Simulation summary

Task: estimate the DFT (r2SCAN) result for substitutional Be on the Si site at the Si-core 90° Shockley partial in the basal plane of hexagonal carborundum (space group P6_3mc, hexagonal) (4H polytype, Burgers vector 1/3⟨1-100⟩, line along ⟨11-20⟩, glide plane (0001), core structure: glide set, with the double-period reconstruction, one defect per 12.3 Å of line).
Answer: distance from Be to its nearest atom (at the core, charge 0) 1.75 Å, Löwdin charge of Be (at the core, charge 0) 1.49 e, distance of its best site from the core's centre (charge 0) 0.7 Å and excess Voronoi volume of its best site in the clean core (charge 0) 11.0 %

Q: What does DFT (r2SCAN) give for Be interstitial at the As-core 90° Shockley partial dislocation in cubic boron monoarsenide (space group F-43m, cubic) (Burgers vector 1/6⟨112⟩, line along ⟨110⟩, glide plane (111), core structure: glide set, with the double-period reconstruction, one defect per 13.5 Å of line)?
A: The distance from Be to its nearest atom (at the core, charge -2) is 2.16 Å, the Löwdin charge of Be (at the core, charge -2) is 1.37 e, the distance of its best site from the core's centre (charge -2) is 3.5 Å and the excess Voronoi volume of its best site in the clean core (charge -2) is 6.1 %.